Formula, Case, Method, Remark, "log10 k at 100 °C (high-pressure limit, k in cm³ molecule⁻¹ s⁻¹)", "log10 k at 200 °C (high-pressure limit, k in cm³ molecule⁻¹ s⁻¹)", "log10 k at 300 °C (high-pressure limit, k in cm³ molecule⁻¹ s⁻¹)", "log10 k at 400 °C (high-pressure limit, k in cm³ molecule⁻¹ s⁻¹)"
gas-phase formation of WCl3F3 and HF from WCl2F4 and HCl by protonolysis, -, transition-state theory with Eckart tunneling on ωB97M-V//ωB97X-D3(BJ), this method missed its lab check on rates, -28.0, -24.8, -22.8, -21.3
bimolecular gas-phase abstraction step OH + W(CH3)6 → H2O + W(CH2)(CH3)5, -, transition-state theory with Eckart tunneling on r2SCAN-D4//ωB97X-D3(BJ), "not checked against measurements; overstated, as the saddle lies below the reactants", -9.4, -9.7, -10.1, -10.4
gas-phase formation of Sn(OOH)Cl3 and HCl from SnCl4 and H2O2 by protonolysis, -, transition-state theory with Eckart tunneling on PW6B95-D3(BJ)//ωB97X-D3(BJ), the same calculation in ωB97M-V missed its lab check on rates, -23.3, -21.3, -19.9, -18.9
gas-phase formation of TiHCl3 and SiHCl2CH3 from Ti(CH3)Cl3 and SiH2Cl2 via ligand exchange, -, transition-state theory with Eckart tunneling on PW6B95-D3(BJ)//ωB97X-D3(BJ), not checked against measurements, -28.8, -26.1, -24.3, -23.1
gas-phase formation of TaH2Cl3 and HCl from TaHCl4 and H2 by protonolysis, -, transition-state theory with Eckart tunneling on ωB97M-V//ωB97X-D3(BJ), this method missed its lab check on rates, -30.7, -26.6, -24.0, -22.1
gas-phase reaction Pt(CH3)2(COD) + GeH4 → PtH(CH3)(COD) + GeH3CH3, "cod: 1,5-cyclooctadiene", transition-state theory with Eckart tunneling on PW6B95-D3(BJ)//ωB97X-D3(BJ), not checked against measurements, -31.9, -28.2, -25.8, -24.1
gas-phase formation of WH2(O)Cl2 and HCl from WH(O)Cl3 and H2 by protonolysis, -, transition-state theory with Eckart tunneling on ωB97M-V//ωB97X-D3(BJ) (ωB97X-V for some structures), this method missed its lab check on rates, -28.4, -25.0, -22.7, -21.1
the gas-phase oxidative addition Rh(CH2CHCH2)(CO)2 + SiH4 → RhH(CH2CHCH2)(SiH3)(CO)2, -, transition-state theory with Eckart tunneling on ωB97M-V//ωB97X-D3(BJ), "this method missed its lab check on rates; a lower saddle may exist; part of the path wasn't followed, so the barrier may be higher; may be far slower at low pressure", -15.2, -14.8, -14.6, -14.3